Calculated properties

| Compound | Symmetry | Case | Theory | E_f [eV] |
|---|---|---|---|---|
| orthorhombic ScAgPtO4 | Imma, no. 74 | neutral Ag vacancy defect (Vac_Ag), relative to the pure elements, supercell of 28 atoms | r²SCAN | 1.22 |